First-principles data

* Ti4CrAlC2 (space group #187): DFT (LDA) near-Fermi-level density of states (DOS, window half-width ≈ 0.4 eV) 0.608 states/eV per atom, DOS spin polarization near E_F 10.30 %, largest on-site spin moment 1.738 Bohr magnetons
* Hf2CrSi2(100) surface (space group #127), thickness t = 6.4 Å: hybrid DFT (HSE06) near-Fermi-level density of states (DOS, window half-width ≈ 0.2 eV) 0.409 states/eV per atom, DOS spin polarization near E_F -9.84 %, largest on-site spin moment 3.439 Bohr magnetons